DFT results

## CuScTe2 (R3m, No. 160)
HSE06 with spin–orbit coupling results
undoped conductivity σ along lattice vector a divided by scattering time τ at 300 K: 0.0013 ×10¹⁸ per Ω m s
undoped conductivity σ along lattice vector a divided by scattering time τ at 600 K: 0.17 ×10¹⁸ per Ω m s
undoped conductivity σ along lattice vector a divided by scattering time τ at 900 K: 1.1 ×10¹⁸ per Ω m s
intrinsic c-axis conductivity per unit relaxation time (σc/τ) at T = 300 K: 0.00081 ×10¹⁸ per Ω m s
intrinsic c-axis conductivity per unit relaxation time (σc/τ) at T = 600 K: 0.14 ×10¹⁸ per Ω m s
intrinsic c-axis conductivity per unit relaxation time (σc/τ) at T = 900 K: 0.94 ×10¹⁸ per Ω m s